First-principles data

CoPd3B2 in Fmm2
functional: optB86b-vdW
near-Fermi-level density of states (DOS, window half-width ≈ 0.2 eV): 0.636 states/eV per atom
spin polarization near the Fermi level: -30.51 %
maximum local spin moment: 1.068 μ_B

CsCl-type AlSc, -2.4% (001) biaxial strain
functional: r²SCAN
near-Fermi-level density of states (DOS, window half-width ≈ 0.2 eV): 0.385 states/eV per atom
average Fermi velocity: 4.825 10⁵ m/s
total energy per atom referenced to zero strain: 4.565 meV/atom
average of the two in-plane principal stresses (tension taken as positive): -1.340 GPa

N3Nb2Ta in P-6m2, #187, +0.75% (0001) biaxial strain
functional: LAK
near-Fermi-level density of states (DOS, window half-width ≈ 0.2 eV): 0.044 states/eV per atom

B2FeNi in Pmc2_1, #26
functional: GGA-PBEsol
remark: doubtful: the average over energy may be far from the value at the Fermi level itself, and can even change the other way
near-Fermi-level density of states (DOS, window half-width ≈ 0.2 eV): 0.325 states/eV per atom

B4Co2Mo in Immm, #71, -3% (010) biaxial strain
functional: AM05
near-Fermi-level density of states (DOS, window half-width ≈ 0.2 eV): 0.248 states/eV per atom
total energy per atom referenced to zero strain: 32.16 meV/atom
average of the two in-plane principal stresses (tension taken as positive): -22.47 GPa

NiSi4Ti in Amm2, #38, external pressure of 2.5 GPa
functional: r²SCAN
remark: doubtful: the average over energy may be far from the value at the Fermi level itself, and can even change the other way
near-Fermi-level density of states (DOS, window half-width ≈ 0.2 eV): 0.511 states/eV per atom

WRuIrCo in Pmmm, on the lattice of NbRuIrCo
functional: GGA-PBEsol
near-Fermi-level density of states (DOS, window half-width ≈ 0.2 eV): 0.544 states/eV per atom
average Fermi velocity: 4.591 10⁵ m/s
maximum local spin moment: 0.000 μ_B

titanium disulfide in P-3m1, #164, under uniaxial strain of -2.4% in the [1-100] direction
functional: PBE+D3(BJ)
near-Fermi-level density of states (DOS, window half-width ≈ 0.2 eV): 0.192 states/eV per atom
average Fermi velocity: 3.631 10⁵ m/s
total energy per atom referenced to zero strain: 4.611 meV/atom
tension-positive uniaxial stress: -3.468 GPa

CoAgCu2 in P4/mmm, at 5 GPa
functional: GGA-PBEsol
near-Fermi-level density of states (DOS, window half-width ≈ 0.2 eV): 0.815 states/eV per atom
spin polarization near the Fermi level: -67.46 %
maximum local spin moment: 1.594 μ_B

Ag2AuPd2 in Aea2, #41
functional: r²SCAN
near-Fermi-level density of states (DOS, window half-width ≈ 0.2 eV): 0.407 states/eV per atom

AlCu in Cmmm, #65
functional: GGA-PBEsol
near-Fermi-level density of states (DOS, window half-width ≈ 0.2 eV): 0.265 states/eV per atom
average Fermi velocity: 8.521 10⁵ m/s

FeSe, sheet
functional: GGA-PBE
remark: doubtful
near-Fermi-level density of states (DOS, window half-width ≈ 0.2 eV): 0.697 states/eV per atom

MoNbS3Se in P3m1, #156
functional: BLYP
near-Fermi-level density of states (DOS, window half-width ≈ 0.2 eV): 0.463 states/eV per atom

Ta3Zr2NbN3 in Cm, +1.5% biaxial strain in the (001) plane, other dimensions held
functional: GGA-PBE
near-Fermi-level density of states (DOS, window half-width ≈ 0.2 eV): 0.348 states/eV per atom

NdPd2Si2 in I4/mmm, +2.4% biaxial strain in the (001) plane
functional: WC
near-Fermi-level density of states (DOS, window half-width ≈ 0.2 eV): 3.383 states/eV per atom
spin polarization near the Fermi level: 83.10 %
maximum local spin moment: 3.200 μ_B

Ag2AuSn in Fm-3m, #225, at the lattice parameters of Ag2NiSn
functional: GGA-PBE
near-Fermi-level density of states (DOS, window half-width ≈ 0.2 eV): 0.248 states/eV per atom
average Fermi velocity: 11.59 10⁵ m/s

HfS4Sn in Cmmm, #65
functional: RPBE
near-Fermi-level density of states (DOS, window half-width ≈ 0.2 eV): 0.064 states/eV per atom

CrF4In2 in I4/mmm, #139
functional: r²SCAN
near-Fermi-level density of states (DOS, window half-width ≈ 0.2 eV): 0.332 states/eV per atom
spin polarization near the Fermi level: 37.76 %

C4RuSc3 in Immm, #71, -3% (001) biaxial strain
functional: r²SCAN
near-Fermi-level density of states (DOS, window half-width ≈ 0.2 eV): 0.295 states/eV per atom

PdTeSe in P3m1
functional: r2SCAN+rVV10
near-Fermi-level density of states (DOS, window half-width ≈ 0.2 eV): 0.429 states/eV per atom
average Fermi velocity: 5.913 10⁵ m/s

Al3AsBSb3 in R3m, #160
functional: GGA-PBE
remark: doubtful
near-Fermi-level density of states (DOS, window half-width ≈ 0.2 eV): 0.025 states/eV per atom

GeSSe in P3m1
functional: LDA
near-Fermi-level density of states (DOS, window half-width ≈ 0.2 eV): 0.212 states/eV per atom

Ta2GaAl in Pmmm, -2.25% biaxial strain in the (001) plane, other dimensions held
functional: GGA-PBEsol
near-Fermi-level density of states (DOS, window half-width ≈ 0.2 eV): 0.382 states/eV per atom
average Fermi velocity: 5.820 10⁵ m/s
total energy per atom referenced to zero strain: 23.68 meV/atom
average of the two in-plane principal stresses (tension taken as positive): -10.66 GPa

WC-type niobium nitride
functional: WC
near-Fermi-level density of states (DOS, window half-width ≈ 0.2 eV): 0.125 states/eV per atom